## Sr3Cu2O4Cl2 (space group I4/mmm)
r2SCAN results
hole effective mass in the ab plane: 0.35 m0

## C7H4N2O2Se (space group P21)
r2SCAN+rVV10 results
hole effective mass along the a axis: 2.6 m0
hole effective mass perpendicular to the ab plane: 11 m0
effective hole mass parallel to b: 14 m0

## SrGe2P2 (space group P42mc)
r2SCAN results
hole effective mass in the ab plane: 0.35 m0
mh* (∥ c): 0.37 m0

## paracostibite (CoSbS)
r2SCAN results
mh* (∥ c): 0.85 m0
hole effective mass along the a axis: 1.6 m0
effective hole mass parallel to b: 3.8 m0

## NaCaBr3 (space group R-3)
r2SCAN+rVV10 results
hole effective mass in the ab plane: 4.9 m0
mh* (∥ c): 1.3 m0

## C10H16Cl5Cu3N4Se2 (space group C2/c)
r2SCAN+rVV10 results
hole effective mass at 16° from [101]: 1.3 m0
hole effective mass at 8° from [10−1]: 3.2 m0

## Rb2CaCl3F (space group Immm)
r2SCAN+rVV10 results
hole effective mass along the a axis: 1.5 m0
effective hole mass parallel to b: 6.7 m0
mh* (∥ c): 12 m0

## ScSeCl (space group Pmmn)
r2SCAN+rVV10 results
hole effective mass along the a axis: 0.29 m0
effective hole mass parallel to b: 0.61 m0

## Zr2ON2 (space group Cm)
r2SCAN results
hole effective mass at 5° from [10−1]: 0.99 m0
effective hole mass parallel to b: 1.9 m0
hole effective mass at 9° from [101]: 5.5 m0

## Rb3Ca(PO4)2 (space group C2/m)
r2SCAN results
hole effective mass at 23° from [101]: 1.6 m0
effective hole mass parallel to b: 14 m0
hole effective mass at 7° from [10−1]: 33 m0

## PtSiP (space group P21)
r2SCAN results
effective hole mass parallel to b: 0.21 m0
effective mass of holes in the [10−1] direction: 0.29 m0
hole effective mass at 3° from [101]: 1.1 m0

## BaSb2Se4 (space group Cmcm)
r2SCAN+rVV10 results
hole effective mass along the a axis: 0.44 m0
mh* (∥ c): 0.58 m0
effective hole mass parallel to b: 0.60 m0